Computed values

Formula, Symmetry, Theory, Absorption cross section per unit volume of a small sphere in water from 400 to 700 nm [μm²/μm³], Absorption cross section per unit volume of a small sphere in water from 700 to 1350 nm [μm²/μm³]
Ca4Ag5Au2, P2/m, r²SCAN, 31, 7.6
GaHfSe, P4/nmm, r²SCAN, 14, 9.1